CaScB<sub>4</sub> [P6/mmm] / DFT-r2SCAN / cell volume per atom: 11.1 A^3/atom